Computed values

Task: estimate the r²SCAN result for PdAsS [P213].
Answer: calculated E_g 0.0 eV